First-principles data

trimethylsilylated α-cristobalite SiO2(101) (2.4 OSiMe3/nm², 2.4 OH/nm²), C atom (in C5H2F6O2; bonded to 2 C and O) of reacted hexafluoroacetylacetone (enol) (turned into C6H5F6O2 (with CH3 from the slab, on Si)), areal coverage of 0.61 per square nanometer; HSE06 ΔSCF on r²SCAN+rVV10 geometries (remark: its lab check passed, but had no case like this; one of several forms of this termination; other products may be lower); C 1s core ionization energy (relative to the vacuum level of the surface with no adsorbate, calibrated using one experimental peak): 291.91 eV
sinoite (Si2N2O), P_Si, charge +1, C1 symmetry, atom: the defect's P, with 1 O and 3 N as neighbours; HSE06 at r²SCAN's lattice; Einstein frequency along the stiffest axis (all other atoms fixed): 692 cm^-1
Cu (Fm-3m, #225), kink in a densely packed, square-faceted step of type A on the (111) facet, for the copper atom having 11 neighbors in a 3.03 Å radius, on the unreconstructed high-index (9 7 13) face with one kink every 6.3 Å and 8.5 Å wide terraces; PBEsol; outward displacement from the bulk position normal to the vicinal surface: 0.03 Å; mean bond-length relaxation (d − d_bulk)/d_bulk: -0.2 %; centre of the occupied d band (εd − EF): -2.82 eV
cleavage of iodine from surface-bound WOI, with WO and I both staying adsorbed, on tetragonal WSi2(112) terminated by silicon; RPBE//rev-vdW-DF2 (remark: this method puts whole depositions too far uphill); reaction energy with each species adsorbed separately: -0.11 eV
the aqueous cleavage of the Si-O bond of Si(OSiH3)F2-OSiH3 (a cluster model of SiO2) by HF2⁻ with NH4⁺, 3 further explicit waters, etchant at 1 mol/L, its parts already together, associative path; ωB97M-V/SMD//B3LYP-D4 (remark: this method missed its lab check); relative electronic energy of the pre-reactive complex (separated reactants set to zero): -40.2 kJ/mol; electronic energy change from the separated reactants to the first transition state (forming the Si-F bond): -42.1 kJ/mol; first-intermediate (adduct) electronic energy relative to the free reactants: -70.2 kJ/mol; electronic energy of the second transition state relative to the separated reactants (Si-F forms and 3 H transfers): -44.4 kJ/mol; electronic energy of the second intermediate (adduct) relative to the isolated reactants: -84.2 kJ/mol; third-step (Si–O bond scission) transition-state electronic energy relative to the reactants at infinite separation: -64.9 kJ/mol
Co (P6_3/mmc, #194), isolated [0001] nanowire with a diameter of 0.45 nm, made, periodic cell containing 6 atoms; PBEsol; broken-bond fraction of the ideal bulk-truncated structure (bulk bonds ≤ 2.92 Å): 50 %; fraction of atoms with CN < CN_bulk in the ideal bulk-truncated structure: 100 %
gas-phase ion-pair formation e⁻ + BCpCl2 → BCpCl⁺ + Cl⁻ + e⁻; PBE0-D3(BJ)//ωB97X-D3(BJ) (remark: not checked against measurements); thermochemical onset at 0 K: 6.31 eV
ZrC (Fm-3m, #225), Ru_C; PBEsol on r²SCAN geometries (remark: not checked against measurements); defect formation energy of dissolved Ru, carbon chemical potential from diamond, Ru from its bulk: 6.33 eV
bare molybdenum(110), reaction InMe3 → InMe2* + Me* (InMe3 = trimethylindium) at a full inhibitor layer of aniline (bound by aniline → C6H6N* + ½ H2; 2.6 per nm²), less one molecule per cell,, 1.54 nm² periodic slab, gas held at 10 Pa; transition-state theory on rev-vdW-DF2//r²SCAN+rVV10 (remark: not checked against measurements; an upper limit; other bonds change too; with estimated vibrations); log10 of the net rate per site in s⁻¹ at 150 °C, ignoring competing reactions: 4.3; log10 of the net rate per site in s⁻¹ at 250 °C, ignoring competing reactions: 4.3; log10 of the net rate per site in s⁻¹ at 350 °C, ignoring competing reactions: 4.2
a-InGaZnO (In:Ga:Zn = 1:3:2), O atom (bonded to 1 In and 2 Ga at 1.83 to 2.35 Å), non-defective cell, melt-quench realization 4; r2SCAN (remark: such values missed their lab check; a learned potential made the glass); ¹⁷O C_Q: 5.16 MHz; asymmetry parameter of the nuclear quadrupole interaction: 0.74
gas-phase reaction NH3 + Si(OH)(OSiH3)3 → H2O + Si(NH2)(OSiH3)3, second reactant: a molecular model of a lone silanol; surface modeled: silica; PW6B95-D3(BJ)//ωB97X-D3(BJ) (remark: not checked against measurements); activation enthalpy ΔH‡ at 298 K for the singlet pathway from isolated reactants: 121.9 kJ/mol
dissociation of adsorbed CH3C(CH3)NC into adsorbed CH3C(CH2)NC and H on Ni/Si-terminated NiSi(111) at a preadsorbed Si coverage of 13.0 nm⁻², supercell area of 1.16 nm²; r²SCAN+rVV10//rev-vdW-DF2 (remark: the same calculation in rev-vdW-DF2 missed its lab check on clean surfaces' barriers; the surface itself rearranges); reverse reaction barrier with respect to separately adsorbed products: 1.05 eV
180° domain wall on the (21-30) plane in wurtzite MgS, array of kinks spaced 2.5 cells apart on an IDB*, wall moves as the kinks move; HSE06 on r²SCAN+rVV10 geometries (remark: not checked against measurements; small changes of the gap are unreliable); computed Eg (of a single domain, on the supercell's k-mesh): 4.52 eV; computed Eg (with the walls, on the supercell's k-mesh): 4.47 eV; VBM shift relative to a single domain: 0.07 eV; conduction band minimum relative to that of a single domain: 0.01 eV
Ru_Ti in a-Ti42Si8N50, mean value over the sites sampled; r2SCAN (remark: not checked against measurements; a learned potential made the glass); substitutional energy with respect to bulk ruthenium and bulk titanium: 2.75 eV
dissociation of adsorbed SiHF into adsorbed SiH and F on the Co/Si-terminated CoSi(100) surface; optB88-vdW//rev-vdW-DF2 (remark: the same calculation in rev-vdW-DF2 missed its lab check); activation energy from the adsorbed reactant: 0.53 eV
bixbyite In2O3 (Ia-3), Tc on In's site, in its lowest form at each charge; HSE06 (remark: the supercell may bias an open shell's anisotropy; not checked against measurements); ∂E^f/∂ε_biax, (001) plane, tensile ε > 0, q = +1, EF = VBM: 55 meV/%; strain derivative of the defect formation energy for uniaxial stress along [110] (tensile strain positive), charge state +1, EF at the VBM, minimum over defect orientations: 12 meV/%; maximum strain derivative of the defect formation energy over orientations, uniaxial tension along [110], charge state +1, Fermi level at the VBM: 25 meV/%